{"formula": "rhombohedral La2PbZrO6", "sg": "R-3", "xc": "r2SCAN+rVV10", "computed minimum vertical band gap [eV]": 2.804}